- C4H9NO2Se [P-1]: TASK computed band gap E_g 5.02 eV
- Bi1 Cl5 La2 Na2 [I4/mmm]: HSE06+D3(BJ) computed band gap E_g 0.46 eV
- Al1 Ca1 In1 Se4 [I-4], +1% isotropic strain within the (100) plane: B3PW91 computed band gap E_g 3.57 eV
- C9H11ClN2O [P-1], at 1.5 GPa: HSE06+D3 computed band gap E_g 3.61 eV
- As2 Au1 K5 [R-3m]: hybrid DFT (HSE06) computed band gap E_g 1.38 eV
- S4 Sn1 Te1 [P1]: HSE06+D3 computed band gap E_g 1.84 eV
- Au1 F6 Sb1 [R-3], with the lattice vectors of RuAuF6: hybrid DFT (HSE06) computed band gap E_g 1.93 eV
- Ag1 Cd2 In1 Se4 [Cm], with the lattice vectors of AgCd2GaSe4: hybrid DFT (HSE06) computed band gap E_g 0.82 eV